vacancy-mediated diffusion of substitutional Cl paired with a vacancy on the Al sublattice along the Σ3 (112)[1-10] symmetric tilt boundary of CsCl-type NiAl was studied in RPBE (remark: not checked against measurements; the defect's lowest form includes an antisite, and might come apart), where its E_seg relative to the same defect in bulk NiAl (negative = bound) equals -1.04 eV. Within ωB97M-V/C-PCM//B3LYP-D4, HCl-assisted aqueous H2O2 oxidation of Si-H in the Si(SiH3)F2-H model cluster of silicon (3 further explicit waters, etchant at 1 mol/L, its parts already together, multistep oxidation) (remark: this method missed its lab check) is found to have a Gibbs free energy of activation ΔG‡ at 25 °C for the greatest climb from the reactants or any previously reached minimum of 109.7 kJ mol⁻¹ and a base-10 logarithm of the per-bond Eyring rate in s⁻¹ at 25 °C and a pre-associated etchant concentration of 1 mol L⁻¹ of -6.4. A Cl atom (bonded to 2 Ga of the surface; one of 2 alike) of reacted SiCl4 (split into Cl2Si (on O) and 2 × Cl (on Ga)) on beta-Ga2O3 (010) (clean surface) (coverage 0.73 per nm²) was studied in PBEsol ΔSCF on r²SCAN+rVV10 geometries (remark: its lab check passed, but had no case like this; the surface is metastable, as it has a lower form; other products may be lower), where its Cl 2p3/2 core ionization energy (relative to the vacuum level of the surface with no adsorbate, calibrated using one experimental peak) equals 205.38 eV. a Ge dangling bond (backed by three Ge) near the interface of HfO2 on Ge(001) (0.7 Å into the Ge from interface 2, the lower (001) face of Ge against HfO2, total charge 0, reaction: Ge• + HF → Ge-F + H) was studied in HISS (remark: one path at one site in one model; an end point may not be fully relaxed; not checked against measurements), where its reaction energy from isolated reactants to isolated products equals 1.00 eV. a threefold As with two Ga and one As neighbour, carrying a dangling bond, near the interface of Al2O3 on As-terminated GaAs(001) (1.6 Å into the GaAs from interface 2, the lower As-terminated (001) face of GaAs against Al2O3, total charge 0, reaction: As-H → H in one of that atom's back bonds) was studied in HSE06 + transition-state theory with a kT/h prefactor (remark: one path at one site in one model; the bonds that change differ from those named; not checked against measurements), where its log10(k_rev/s⁻¹) with zero-point energy correction at 125 °C equals -1.4 and its log10(k_rev/s⁻¹) with zero-point energy correction at 400 °C equals 4.6. Within PBEsol on HSE06 geometries, vanadium on the Ge site in rutile germanium dioxide (P42/mnm) (charge -1, spin 1, about D2h symmetry, nucleus: Ge with 6 O at 1.84 to 1.93 Å, 2.87 Å from the atom with the most spin, mean of 2 alike) is found to have a ⁷³Ge NQCC (eQV_zz/h) of -22.1 MHz and a net spin within the atom's Voronoi cell of 0.012 electrons. Within HSE06 on r²SCAN geometries, an In atom (bonded to 6 O; 3.90 Å from the defect) at interstitial H (charge +1; as a hydroxyl; nearest metals Zn at 2.3 Å, Zn at 2.3 Å, Zn at 2.6 Å, In at 2.6 Å and In at 2.8 Å) in amorphous In-Zn oxide (In:Zn = 1:1) (remark: such values missed their lab check, which had only other elements; a learned potential made the glass) is found to have a C_Q (e²qQ/h) of ¹¹⁵In of -123 MHz. Within TASK on r²SCAN+rVV10 geometries, a shorted capacitor of polar (Pca21) Hf0.5Zr0.5O2 (001) between Mo(110) electrodes (8 cation planes thick, ordered alloy, bcc Mo strained to fit the film, abrupt single-domain model, polarization counted from cubic fluorite, with Mo in place of all the outermost cations and 1 O added for each outermost cation at its top interface, polarized toward the top interface) (remark: the same calculation in HSE06 missed its lab check) is found to have an electron barrier Φ_e at the interface with negative bound polarization charge of 2.00 eV, a Schottky barrier for electrons Φ_Bn (P toward the contact) of 2.82 eV, a hole injection barrier at the electrode from which the polarization points away of 3.36 eV and a p-type SBH (polarization into the interface) of 2.54 eV. The etch step (*O)2(*S)SiF + HF(g) + NH3(g) → (*O)2SiF2 + *SH + NH3(g) (HF breaking the Si-S back bond, with NH3 as the proton's relay; S in place of one of the site's O neighbours) on α-cristobalite SiO2(101) at a single-silanol coverage of 4.9 groups/nm² (1.63 nm² cell) was studied in HSE06-D3(BJ)//r²SCAN+rVV10 with a ωB97M-V cluster correction (remark: not checked against measurements), where its energy of the separated products relative to the separated reactants equals -0.13 eV, its energy of the adsorbed products relative to the separated reactants equals -0.87 eV and its desorption energy of the gas-phase product equals 0.75 eV. Within HSE, Al on Si's site next to a vacancy of O in HfSiO4 (I41/amd) (in its lowest form at each charge) (remark: not checked against measurements) is found to have a formation energy relative to the unstrained crystal at -1.5% hydrostatic volume strain, charge +1, Fermi energy at the valence band edge of 67 meV, a formation energy relative to the unstrained crystal at +1.5% hydrostatic volume strain, charge +1, Fermi energy at the valence band edge of -78 meV, a formation energy at -2% (001) biaxial strain relative to the unstrained crystal, charge state +1, Fermi level at the valence band maximum of 64 meV, a formation energy at +2% (001) biaxial strain relative to the unstrained crystal, charge state +1, Fermi level at the valence band maximum of -104 meV, a change in defect formation energy at -1% strain under uniaxial stress along [100] for charge state +1, most favorable orientation, Fermi level at the VBM of -53 meV and a change in defect formation energy at +1% strain under uniaxial stress along [100] for charge state +1, most favorable orientation, Fermi level at the VBM of -103 meV. Within r²SCAN, a Si atom (bonded to 2 O at 1.66 to 1.75 Å, 1 N at 1.90 Å and 1 Ti at 2.57 Å; 3.4 Å from the defect's centre; 2.0 Å into the amorphous SiO2 from the electrode's outer plane) at F on O's site (2.0 Å into the amorphous SiO2 from the electrode's outer plane) in a stack of amorphous SiO2 film with TiN(001) top and bottom electrodes and 1.7 × 10¹⁴ cm⁻² of extra oxygen (remark: one small model of the interface) is found to have a ground-state Bader charge of Si of 1.92 e and a screening charge (electrons gained) on the core-hole atom in bands within roughly 1 eV of E_F of 0.03. Within optB86b-vdW, 4L GaSe (AbbA/BaaB/AbbA/BaaB) (sites lettered from the bottom, anions in capitals) (remark: not checked against measurements) is found to have a mean electrostatic potential at the atomic positions in layer 2 referenced to that in layer 1 (bottom layer counted first) of 10.9 mV, a mean electrostatic potential at the atomic positions in layer 3 referenced to that in layer 2 (bottom layer counted first) of 0.0 mV and a mean electrostatic potential at the atomic positions in layer 4 referenced to that in layer 3 (bottom layer counted first) of -10.9 mV.